Calculated properties

When a defect pair of a substitutional Sr impurity at the Zr site and a substitutional Ga impurity at the Zr site in monoclinic ZrO<sub>2</sub> (charge -3, atom: Sr with 7 O at 2.30 to 2.54 Å, part of the defect) is calculated with HSE06 ΔSCF on r2SCAN geometries (remark: such values missed their lab check, which had only other elements), the Sr 3d core-level binding energy shift relative to substitutional Sr on the Zr site in charge state -2 is 0.15 eV. When a substitutional Au impurity at the Ti site in tetragonal SrTiO<sub>3</sub> (charge -1, atom: Sr with 12 O at 2.59 to 3.16 Å, 3.4 Å from the defect) is calculated with HSE06 ΔSCF on r2SCAN geometries (remark: such values missed their lab check, which had only other elements), the ΔBE(Sr 3d) vs. defect-free bulk is 0.08 eV.